DFT results

Compound; Space group; System; Functional; Remark; Result
cluster of 4 Al atoms on the bare TiC(100) surface; -; most stable isomer not lying flat on the surface; r2SCAN+rVV10; -; "r_min(Al-Al) within the cluster 2.57 angstrom; nearest-neighbor distance to a surface C atom 1.96 angstrom; net atomic charge summed over the cluster, Bader method 2.22 e; net Hirshfeld spin moment of the cluster 0.3 μB; adhesion energy of the cluster to the support, without cluster relaxation energy (positive = attractive) 7.09 eV"
amorphous phase of In-Ga-Zn-O with 5:1:6 cation stoichiometry; -; "In atom (neighbours O at 2.06, 2.10, 2.16, 2.23 and 2.37 Å; nearest metal Zn at 3.14 Å; 4.61 Å from the defect) at an O vacancy (charge +1; the missing O was bonded to 2 In and 2 Zn; nearest metals Zn at 2.1 Å, In at 2.1 Å, Zn at 2.2 Å, In at 2.3 Å and Ga at 3.7 Å)"; r²SCAN; "not checked against measurements; a learned potential made the glass; the structure isn't a minimum in HSE06; it may ionize in a larger cell; this method's Ga and In couplings were 30 to 70% too small in two measured radicals; the isotropic part lacks core polarization; this form is never the stable one in HSE06"; "¹¹⁵In isotropic hyperfine coupling constant 157 MHz; smallest-magnitude principal value of the ¹¹⁵In hyperfine tensor 155 MHz; intermediate-magnitude principal value of the ¹¹⁵In hyperfine tensor 155 MHz; principal value of A(¹¹⁵In) with the largest magnitude 160 MHz"
(0001) face of ruthenium with 25% of its hcp hollows filled by oxygen in a 2×2 superstructure; -; "C atom (in C6H5S; bonded to H and 2 C, and to Ru of the surface; C-C 1.41 to 1.44 Å, C-surface Ru 2.36 Å) of reacted PhSH (split into C6H5S (on O and Ru) and H (on Ru)), adsorbed at an areal density of 0.99/nm²"; PBEsol ΔSCF on r2SCAN+rVV10 geometries; "not checked against measurements; other products may be lower"; core-level C 1s binding-energy shift (relative to C bonded to H and 2 C in gaseous PhSH, C-C 1.39 to 1.40 Å, after adding the adsorbate-free surface's work function) -0.59 eV
α-quartz SiO2; P3221; Al on Si's site next to interstitial Li, charge -1, spin 1/2, about C1 symmetry, nucleus: O with 2 Si at 1.60 to 1.63 Å, 3.63 Å from the atom with the most spin; HSE06; this charge is never the stable one; "¹⁷O Fermi contact term -28.4 MHz; anisotropic ¹⁷O hyperfine coupling constant b (A∥ = a + 2b) -4.10 MHz; C_Q(¹⁷O) -5.35 MHz; quadrupole asymmetry parameter 0.27; Voronoi spin population of the atom 0.035 electrons; s-orbital spin population in the atom's PAW sphere 0.003 electrons"
a 2-atom Re cluster on Ti(0001); -; lowest form found, unreacted with the surface; RPBE; "the same calculation in r2SCAN+rVV10 missed its lab check; the slab's magnetism may be an artefact"; "energy gain per atom on clustering of isolated adatoms (positive if clustering is favourable) 0.09 eV; E_(N−1) + E_1 − E_N (adsorbed clusters and isolated adatom) 0.17 eV; formation energy per atom relative to the bulk metal 1.06 eV; E_b/n relative to isolated gas-phase atoms (positive = bound) 5.98 eV"
antiparallel ZnBr2/SnS2 heterobilayer (CdI2-type ZnBr2 on top) in AbC BaC stacking; -; stacking written from the bottom layer up, anion sites capitalized, lattice mismatch fully accommodated by strain; optB86b-vdW; "not checked against measurements; sensitive to the choice of valence shells"; "E − E(AbC AcB) 1.72 meV per unit cell; distance from the top atomic plane of the lower layer to the bottom atomic plane of the upper layer 3.141 angstrom"
H3O⁺-assisted cleavage of the Si–Ge bond by HF in water for the SiH3-GeH3 cluster model of SiGe; -; 3 more waters included explicitly, 1 mol dm⁻³ etchant with its components already associated, proceeds directly with no adduct; ωB97M-V/C-PCM//B3LYP-D4; "this method missed its lab check; ωB97M-V's barriers for Ge and SiGe are far above those from measured etch rates"; "Gibbs free energy barrier at 25 °C (largest rise from the reactants or any preceding minimum) 142.0 kJ/mol; log10(k_Eyring/s⁻¹) per bond at 25 °C with 1 mol/L pre-associated etchant -12.1"
near-interface V_N–F defect in the Al2O3/GaN(0001) stack; -; 4.1 Å from the Al2O3/Ga-face GaN(0001) interface (interface 1), on the GaN side; r²SCAN; "one site in one model; a metastable level in HSE06; the same calculation in HSE06 missed its lab check"; "thermodynamic charge transition level ε(+2/+1) referenced to the GaN valence band maximum 2.15 eV; thermodynamic charge transition level ε(+1/0) referenced to the GaN valence band maximum 1.84 eV"